Relaxed structures from a DFT study of the gas-phase ligand exchange InH2Cl + AlH3 → InH3 + AlH2Cl

They can include metastable forms and fragments. Learned potentials proposed many of the starting structures.

The products' complex (1 Al, 1 Cl, 5 H and 1 In atoms, singlet), relaxed in ωB97X-D3(BJ):
8
pbc="F F F"
In -1.15 0.222 -0.877
Cl 0.692 -0.346 2.727
H -2.564 0.303 0.056
H 0.243 1.196 0.065
Al 1.074 -0.191 0.663
H 2.517 -0.305 0.057
H -0.044 -1.209 -0.162
H -0.769 0.33 -2.529

The reactants' complex (1 Al, 1 Cl, 5 H and 1 In atoms, singlet), relaxed in ωB97X-D3(BJ):
8
pbc="F F F"
In -0.674 1.112 0.324
Cl 0.807 2.442 1.508
H 0.338 0.381 -1.124
H -2.279 1.523 -0.017
Al 0.539 -1.209 -0.422
H -0.378 -0.668 0.964
H -0.396 -2.187 -1.234
H 2.043 -1.394 0.001
